compound, space group, system, theory, remark, magnetic moment [Bohr magnetons per atom]
IrCo(10-10) slab, P63/mmc, 9.2 Å film, PBE, not the ground state; doubtful, 0.96